compound, symmetry, functional, remark, result
MoI₃ (molybdenum(III) iodide), "P6₃/mcm, no. 193", RPBE//rev-vdW-DF2, not checked against measurements; has imaginary modes; open d shells are described poorly without a U, harmonic enthalpy of formation at 298 K (from solid Mo and I2 gas at 1 bar) -0.212 eV/atom
NbCl₄ (niobium(IV) chloride), "C2/m, no. 12", RPBE//rev-vdW-DF2, not checked against measurements, harmonic enthalpy of formation at 298 K (from solid Nb and Cl2 gas at 1 bar) -1.196 eV/atom
cubic scandium dodecaboride, -, RPBE//rev-vdW-DF2, not checked against measurements, harmonic enthalpy of formation at 298 K -0.211 eV/atom
beta-triboron silicide, -, RPBE//rev-vdW-DF2, not checked against measurements, harmonic enthalpy of formation at 298 K -0.041 eV/atom
NbBr5, Pnma, optB88-vdW//rev-vdW-DF2, not checked against measurements, harmonic enthalpy of formation at 298 K (from solid Nb and Br2 gas at 1 bar) -1.202 eV/atom
Sc7P3, P63mc, rev-vdW-DF2, not checked against measurements, harmonic enthalpy of formation at 298 K (from solid Sc and black phosphorus) -1.006 eV/atom
PdO2, P42/mnm, r2SCAN+rVV10//rev-vdW-DF2, not checked against measurements; counts from a falsely ferromagnetic state of an element; has imaginary modes; open d shells are described poorly without a U, harmonic enthalpy of formation at 298 K (from solid Pd and O2 gas at 1 bar) -0.443 eV/atom
Pt6Si5, P21/m, optB88-vdW//rev-vdW-DF2, -, harmonic enthalpy of formation at 298 K -0.601 eV/atom